{"compound": "tetragonal ordered ZnSn0.5Si0.5As2", "space_group": "I-42m, tetragonal", "system": "(100)-oriented surface, 8.5 Å thick", "method": "GGA-PBEsol", "remark": "doubtful: the gap is so narrow that the bands may be crossed or inverted", "calculated min. direct gap [eV]": 0.130}
{"compound": "Cs2CeI6", "space_group": "Fm-3m", "method": "HSE", "calculated min. direct gap [eV]": 1.898}
{"compound": "trigonal RhNaRb2Cl6", "space_group": "P-3m1, trigonal", "system": "(10-10)-oriented surface, 18.0 Å thick", "method": "LDA (VWN)", "calculated min. direct gap [eV]": 1.725}
{"compound": "RbInP", "space_group": "C2/m", "system": "(010) surface, 4.2 Å film", "method": "HSE", "calculated min. direct gap [eV]": 0.862}
{"compound": "MgTe", "system": "(010) film, about 14 Å thick, with Se for the outermost Te", "method": "HSE12", "calculated min. direct gap [eV]": 3.143}
{"compound": "wolframite-type TaScO4", "system": "(110)-oriented surface, 3.7 Å thick", "method": "r²SCAN", "calculated min. direct gap [eV]": 4.234}
{"compound": "LiCl", "system": "film, in (110) orientation,, thickness ≈ 12 Å", "method": "GGA-PBEsol", "calculated min. direct gap [eV]": 4.099}
{"compound": "rhombohedral Cd4NaP3", "space_group": "R-3m, rhombohedral", "system": "(11-20)-oriented surface, 8.6 Å thick", "method": "HSE", "calculated min. direct gap [eV]": 1.102}
{"compound": "monoclinic ordered In0.5Ga0.5AlO3", "space_group": "C2/c, monoclinic", "system": "(001)-oriented surface, 7.8 Å thick", "method": "HSE", "calculated min. direct gap [eV]": 3.005}
{"compound": "trigonal NaGeBiTe3", "space_group": "P3m1, trigonal", "system": "(11-20)-oriented surface, 8.6 Å thick", "method": "r²SCAN", "calculated min. direct gap [eV]": 1.278}
{"compound": "monoclinic AlGaNSb", "space_group": "Cc, monoclinic", "system": "(010)-oriented surface, 3.7 Å thick", "method": "HISS+SOC", "calculated min. direct gap [eV]": 2.432}
{"compound": "HfGeN2O", "space_group": "Cc", "system": "(010) surface, 9.3 Å film", "method": "HSE", "remark": "doubtful: the cells may differ in a second way, such as a distortion that only some of them made, so their differences needn't come from the stated change", "calculated min. direct gap [eV]": 2.708}